First-principles data

1. Mo thermal ALD on Mo(321) with Mo(C₆H₆)₂ as the precursor and N₂H₄ as the co-reactant, doses: 10 Pa for 2 s then 100 Pa for 10 s, with 5 s purges: a mean-field microkinetic model on RPBE//rev-vdW-DF2 (worse than guessing on published processes) (remark: this model missed its lab check; every site acts as a step edge in the model; the precursor already loosens a ligand as it lands; the model has no sink for the precursor's carbon, so any that stays limits growth; saturation is unsure, as dense layers rebuild the surface; no growth of Mo, with solid C favoured; that may be false, as this functional puts deposition too far uphill) net Mo atom uptake per ALD cycle at 300 °C 0.00 atoms/nm²